Computed values

| crystal | symmetry | system | theory | remark | conduction-band effective mass [m0] |
|---|---|---|---|---|---|
| K2NaNF6 | Fm-3m | - | PBEsol | - | 1.40 |
| VMgO₃ | Cmcm | +1.6% biaxial strain parallel to (100) | PBEsol | doubtful | 2.19 |